[r²SCAN+rVV10] Sr2As (I4/mmm, tetragonal), (110) slab, top layer a half layer of Sr, then SrAs: surface energy per unit area = 0.44 J/m2
[r²SCAN with HSE06 band edges] Bi6MgO8(SO4)2 (C2, monoclinic), O-site F (F_{O}), 2b position, fractional coordinates 0, 0.28, 0.5: zero-phonon line (ZPL) for hole capture at q = 0 = 3.66 eV, structural relaxation energy after a defect of charge 0 captures a hole = 1.39 eV, avg. phonon energy (h⁺ capture at q = 0) = 42 meV, lower limit of the Huang-Rhys parameter for hole capture at q = 0 = 33.2, classical hole capture barrier from the configuration coordinate diagram (initial charge 0) = 0.92 eV, photoluminescence peak energy for radiative recombination of a valence-band hole with the defect in charge state 0 = 2.26 eV
[r2SCAN meta-GGA] CoNi4 (R-3m, rhombohedral), (10-11) slab, top layer a half layer of Co, then Ni: WF = 4.58 eV
[r²SCAN with HSE06 band edges] type-II clathrate Ge (Fd-3m), Al on Ge's site, site 96g at 0.07 0.07 0.37: unpaired-electron count n_unp at a net charge of 0 = 1, unpaired-electron count n_unp at a net charge of -1 = 0.00
[HSE06 hybrid DFT] BaIn2O4 (P2_1/c, monoclinic), Ba-site K (K_{Ba}), 4e site (0.08, 0.24, 0.44) (remark: further charges may be stable): (+/−) thermodynamic transition level above the valence band edge = 0.55 eV, (+/−) thermodynamic transition level below the conduction band edge = 2.23 eV
[r2SCAN meta-GGA] wurtz-stannite Ag2CdSiS4, (110) slab, top layer Cd, then S, from the bulk band edges: electron affinity χ = 4.05 eV
[HSE06 hybrid DFT] Bi2O2Se (C2/c, monoclinic), H at an interstitial site (H_{i}): (+/0) thermodynamic transition level above the valence band edge = 1.61 eV, (+/0) thermodynamic transition level below the conduction band edge = 0.00 eV
[r2SCAN meta-GGA] layered perovskite Sr2VO4, (001) slab, top layer O, then Sr: tensile surface stress τ averaged over in-plane directions = 1.3 N/m
[r²SCAN+rVV10] CuTiSn2S5 (Cmc2_1, orthorhombic), (010) slab, top layer Sn, then S, S, TiS and Sn: surface energy per unit area = 0.55 J/m2
[r2SCAN meta-GGA] GdAlO3 (R-3c, rhombohedral), (10-14) slab, top layer O, then GdAlO: offset of occupied surface levels above the VB edge = 0.41 eV, tensile surface stress τ averaged over in-plane directions = 2.3 N/m
[HSE06 hybrid DFT] C10H12Br4N2Pb (C2/m, monoclinic), (010) slab, top layer 2 H, then 2 C, C2H2, 2 C and N2H2Br2, from the bulk band edges: electron affinity χ = 2.98 eV
[r²SCAN+rVV10 with HSE06 band edges] stibnite Sb2S3 (Pnma), interstitial S (remark: further charges may be stable): (4+/2+) thermodynamic transition level above the valence band edge = 0.52 eV, (4+/2+) thermodynamic transition level below the conduction band edge = 1.31 eV, (2+/0) thermodynamic transition level above the valence band edge = 0.57 eV, (2+/0) thermodynamic transition level below the conduction band edge = 1.26 eV, (0/2−) thermodynamic transition level above the valence band edge = 1.19 eV, (0/2−) thermodynamic transition level below the conduction band edge = 0.63 eV
[r2SCAN meta-GGA] Sr4MgFe3O12 (Im-3m, cubic), (211) slab, top layer a half layer of O, then a half layer of Sr2Fe2, O, 3 O (out of 4 O) and Sr2MgFeO2: WF = 6.05 eV
[r2SCAN meta-GGA] DyCu4Ag (F-43m, cubic), (110) slab, top layer a half layer of Cu, then DyCu2Ag: surface energy per unit area = 1.65 J/m2
[r2SCAN meta-GGA] γ-Ti3O5, (132) slab, top layer Ti3O5, then Ti3O5: WF = 3.67 eV
[r²SCAN+U] CrVMoO7 (P-1, triclinic), (011) slab, top layer O, then O, V and O: surface energy per unit area = 0.69 J/m2